Simulation summary

When TiTaRu2Si4 [P4mm] is calculated with r²SCAN, the cell volume per atom is 14.7 A^3/atom.